According to r²SCAN, Mg2Pt5ZnB2 (P4/mbm) has a states at the Fermi level per eV per atom of its element (Pt 5d) of 0.27, a states at the Fermi level per eV per atom of its element (Zn 3d) of 0.010 and a states at the Fermi level per eV per atom of its element (B 2p) of 0.20.

According to r²SCAN, Mg4In3 (I4/mmm) has a resistivity times mean free path along worst axis of 14.7 ×10⁻¹⁶ Ω m².

At the r²SCAN level, Na5GdMo4O16 (I41/a) shows a mean electron mass of 5.30 m_e.

According to r²SCAN, YPdCuSi2 (I-4m2) has a bulk modulus of 134 GPa.